Be$_2$In$_4$SiGeN$_8$ [Amm2, orthorhombic]; DFT (PBEsol); V/N: 11.9 Å³ per atom
Rh$_8$Pt [I4/mmm, tetragonal]; r2SCAN meta-GGA; density of states within about 0.2 eV of the Fermi energy: 1.354 states/eV per atom
La$_3$Y$_2$ScTe$_6$ [C2/m, monoclinic], neutral Sc antisite on the Y site, 36-atom cell, from the pure elements; r2SCAN meta-GGA; formation enthalpy: 0.61 eV
Hf$_6$PtSe$_2$ [P31m, trigonal], S on the Se site, 1 in 12; DFT (PBEsol); density of states within about 0.4 eV of the Fermi energy: 0.566 states/eV per atom
NaCr3O8 [C2/m], N substituting for O (site 3 of 3), 1 in 24; r2SCAN meta-GGA; calculated widest band gap in the vicinity of the Fermi level: 0.504 eV; calculated E$_{gap}$ (HOMO-LUMO): 0.504 eV
(110) Ti$_5$Fe$_4$Rh surface [P4/mmm, tetragonal], 6.2 Å film; DFT (PBEsol) (remark: doubtful); spin polarization near the Fermi level: -27.74 %
RbScS$_2$ [R3m, rhombohedral]; HSE06 hybrid DFT; calculated E$_g$: 2.92 eV
TiWP$_2$ [P$\bar{3}$m1, trigonal], neutral Ti antisite on the W site, 36-atom cell; r2SCAN+SOC; density of states within about 0.4 eV of the Fermi energy: 0.468 states/eV per atom
Ti$_2$ZrMoSe$_8$ [C2/m, monoclinic], 2D form, 1 layer; r2SCAN+rVV10; E$_{vac}$ − E$_F$: 5.60 eV
V$_4$N$_3$ [I4/mmm, tetragonal], Ti on the vanadium site (5-fold site), 1 in 20; DFT (PBEsol); density of states within about 0.4 eV of the Fermi energy: 0.641 states/eV per atom
(110) HfAuCuIn surface [F$\bar{4}$3m, cubic], 9.2 Å film; HSE06 hybrid DFT; E$_{vac}$ − E$_F$: 4.61 eV
(100) NbRuAu surface [Cmcm, orthorhombic], 7.6 Å film; HSE06 hybrid DFT; calculated E$_g$: 0.00 eV
URu2Si2 [No. 12], Zr at the U position (Zr_U), 1 out of 6; r2SCAN meta-GGA; density of states within about 0.4 eV of the Fermi energy: 0.583 states/eV per atom; spin polarization near the Fermi level: 5.08 %; total spin moment per cell: 2.024 μB; largest local magnetic moment (spin contribution): 2.184 μB
(100) palladium(IV) fluoride surface [Fdd2, orthorhombic], 11.5 Å film; r2SCAN meta-GGA; electron affinity: 8.78 eV
BaMgPtGe$_2$ [I$\bar{4}$m2, tetragonal]; SevenNet-0 (machine-learned potential); formation enthalpy: -0.67 eV per atom
beta-LiSn [I4$_1$/amd, tetragonal], neutral Sn vacancy defect (site 2 of 2), 24-atom cell, Li-rich; r2SCAN+D3(BJ)+SOC (remark: doubtful: it includes the strain energy of another functional's geometry); formation enthalpy: 0.17 eV
(0001) Sr$_3$RhN$_3$ surface [P6$_3$/m, hexagonal], 7.9 Å film; r2SCAN meta-GGA; E$_{vac}$ − E$_F$: 2.88 eV
Cu$_2$SnBr$_6$ [R$\bar{3}$, rhombohedral], 2D form, 1 layer; r2SCAN+D3(BJ); formation enthalpy: -0.68 eV per atom
(100) niobyl arsenate surface [P4/n, tetragonal], 6.6 Å film; DFT (PBEsol); electron affinity: 5.29 eV
copper(II) tantalate [Imm2, orthorhombic], Nb on the Ta site, 1 in 8; WC (remark: doubtful: it includes the strain energy of another functional's geometry); ΔE$_{sub}$: 1.13 eV
MgMnF$_4$ [C2/c, monoclinic]; DFT (PBEsol); V/N: 11.4 Å³ per atom
Hf$_2$Ti$_2$Cr$_3$N$_7$ [R3m, rhombohedral], C on the N site (site 6 of 7), 14.3% C; r2SCAN+rVV10 (remark: doubtful); density of states within about 0.4 eV of the Fermi energy: 0.259 states/eV per atom; spin polarization near the Fermi level: -35.40 %; total spin moment per cell: 6.257 μB; largest local magnetic moment (spin contribution): 2.324 μB
MnAu$_3$ [P6$_3$/mmc, hexagonal]; PBEsol+SOC (remark: not the ground state); density of states within about 0.2 eV of the Fermi energy: 0.472 states/eV per atom; largest local magnetic moment (spin contribution): 3.982 μB; maximum absolute site-resolved orbital moment m$_{orb}$: 0.022 μB
Mg5PdCu4 [P4/mmm], (110) surface, 8.8 Å film; PET-OMat-S (machine-learned potential); specific surface energy: 0.98 J/m^2
Ca$_2$Pd$_3$RhGe$_2$P$_2$ [C2, monoclinic]; MACE-MPA-0 (machine-learned potential); transverse wave speed c$_T$ in a polycrystalline solid: 2.199 km s⁻¹; Debye temperature Θ$_D$ from the average sound velocity: 281.6 K
Pt3Ni4 [Immm]; PBEsol+DMFT; maximum dynamically screened moment of a d shell in the paramagnetic state: 0.344 μB; largest instantaneous d-shell magnetic moment: 1.067 μB; mass enhancement m*/m: 1.768
(100) IrRh$_3$ surface [I4/mmm, tetragonal], 3.8 Å film; r2SCAN+SOC; density of states within about 0.2 eV of the Fermi energy: 1.815 states/eV per atom
Ti$_5$NbCo$_6$ [C2/m, monoclinic], Cu on the Co site (next to 5 Co, 2 Nb and 6 Ti), 1 in 12; HSE06 hybrid DFT; density of states within about 0.4 eV of the Fermi energy: 0.434 states/eV per atom
(11$\bar{2}$0) Ta$_2$AlC surface [R3m, rhombohedral], 6.1 Å film; HSE06 hybrid DFT; density of states within about 0.2 eV of the Fermi energy: 0.352 states/eV per atom
V$_6$Fe$_7$ [R$\bar{3}$m, rhombohedral]; DFT (PBEsol) (remark: doubtful); lowest optical phonon frequency at Γ (imaginary shown as negative): 118.1 cm⁻¹
TiSiNbGe$_3$ [C2, monoclinic], neutral Ge vacancy defect (next to 3 Ge, 3 Nb, 2 Si and 2 Ti), 36-atom cell; r2SCAN meta-GGA; average outward movement of the atoms coordinating the defect site: -0.037 Å; maximum host-atom displacement: 0.214 Å
SrPdO$_3$ [Cmcm, orthorhombic]; DFT (PBEsol); V/N: 12.1 Å³ per atom